1. NiP₂ in Pnnm: phonons alone in PBEsol, at 300 K mean free path of electrons at 300 K 19.6 nm
2. Ge₂Te₃ in R-3m, spin-orbit: if heavy: Eliashberg theory (on r2SCAN's linear response, with PBEsol's spin-orbit correction) (remark: relaxed again to a c axis 12% longer than its try's) superconducting temperature by isotropic Eliashberg theory 5.2 K, superconducting temperature by anisotropic Eliashberg theory in r2SCAN, with any correction for spin-orbit coupling 5.4 K, electron-phonon coupling λ 1.03, Sommerfeld coefficient γ in r2SCAN, with any correction for spin-orbit coupling 14.58 mJ/(mol K²)